Computed values

| Compound | Functional | Remark | Result |
|---|---|---|---|
| antimony in copper at −1.5 GPa and 750 °C | Our DFT code (LDA) | positive pressure is hydrostatic tension | solute–vacancy exchange barrier 0.494 eV; solute relaxation volume 11.0 Å3; jump attempt frequency 3.57 THz; log10 impurity diffusivity [cm^2/s] -10.55 |
| antimony in silver at −1.5 GPa and 410 °C | PBEsol | positive pressure is hydrostatic tension | solute–vacancy exchange barrier 0.525 eV; solute relaxation volume 6.74 Å3 |
| thallium in copper at +0.4 GPa and 500 °C | PBEsol | positive pressure is hydrostatic tension | solute–vacancy exchange barrier 0.293 eV; solute relaxation volume 11.5 Å3; jump attempt frequency 2.31 THz |
| lead in silver at −0.5 GPa and 415 °C | VASP (PBE) | positive pressure is hydrostatic tension | solute–vacancy exchange barrier 0.298 eV; jump attempt frequency 1.41 THz; activation energy of diffusion of the solute 1.25 eV; log10 impurity diffusivity [cm^2/s] -11.10 |